the gas-phase reaction Ir(iPr-amd)(chd) → Ir(chd) + iPr-amd, chd: 1,3-cyclohexadiene, iPr-amd: N,N'-diisopropylacetamidinato
functional: PBE0-D3(BJ)
shortest Ir-N distance to the leaving ligand in the reactant: 2.070 Å
maximum Ir-N distance to the leaving ligand in the reactant: 2.079 Å
cumulative Wiberg-Mayer bond order of the leaving ligand to the remaining fragment: 0.89
Bader fragment charge of the leaving ligand before dissociation: -0.43 e
vertical bond dissociation energy, electronic energy only: 560 kJ mol⁻¹